Calculated properties

DFT (r2SCAN) run on amorphous InGaZnO4, Ga atom (bonded to 4 O; 2.84 Å from the defect) at an O vacancy (charge 0; the missing O was bonded to 1 In and 2 Zn; nearest metals Zn at 1.9 Å, In at 1.9 Å, Zn at 2.3 Å, Ga at 2.8 Å and Ga at 3.0 Å) (remark: such values missed their lab check; a learned potential made the glass) finished: ⁷¹Ga quadrupole coupling constant (C_Q) = 17.0 MHz, electric field gradient asymmetry parameter = 0.38